Computed values

Compound & System & Functional & Remark & Result \\
\hline
gas-phase reaction GeCl2(NH2)2 → GeCl2(NH2) + NH2 & - & r2SCAN-D4//PBE0-D3(BJ) & not checked against measurements & BDE at 298 K 328.7 kJ mol⁻¹ \\
gas-phase reaction In(OH) → In + OH & - & CCSD(T)//PBE0-D3(BJ) & not checked against measurements; spin-orbit coupling is treated only roughly & BDE at 298 K 390.7 kJ mol⁻¹ \\
gas-phase reaction WOCl4(py) → WOCl4 + pyridine & py: pyridine & r2SCAN-D4//PBE0-D3(BJ) & this method missed its lab check & BDE at 298 K 91.0 kJ mol⁻¹ \\
gas-phase reaction Ag(hfac)(PEt3) → Ag(hfac) + PEt3 & hfac: hexafluoroacetylacetonato & ωB97M-V//PBE0-D3(BJ) & not checked against measurements & BDE at 298 K 172.4 kJ mol⁻¹; Gibbs energy change on reaction at 298 K and 1 bar 123 kJ mol⁻¹; Gibbs energy change on reaction at 500 K and 1 bar 85 kJ mol⁻¹; Gibbs energy change on reaction at 700 K and 1 bar 48 kJ mol⁻¹ \\
gas-phase reaction MnH(CO)5 → Mn(CO)5 + H & - & ωB97M-V//PBE0-D3(BJ) & not checked against measurements & BDE at 298 K 285.1 kJ mol⁻¹; Gibbs energy change on reaction at 298 K and 1 bar 249 kJ mol⁻¹; Gibbs energy change on reaction at 500 K and 1 bar 224 kJ mol⁻¹; Gibbs energy change on reaction at 700 K and 1 bar 199 kJ mol⁻¹ \\
gas-phase reaction AuMe3(py) → AuMe3 + pyridine & py: pyridine & ωB97M-V//PBE0-D3(BJ) in PySCF & this method missed its lab check & BDE at 298 K 120.3 kJ mol⁻¹ \\
gas-phase reaction Zr(iBu)Cl3 → ZrCl3 + iBu & - & r2SCAN-D4//PBE0-D3(BJ) & not checked against measurements & BDE at 298 K 267.2 kJ mol⁻¹ \\
gas-phase reaction Al(OH)2 → Al(OH) + OH & - & r2SCAN-D4//PBE0-D3(BJ) & not checked against measurements & BDE at 298 K 351.4 kJ mol⁻¹ \\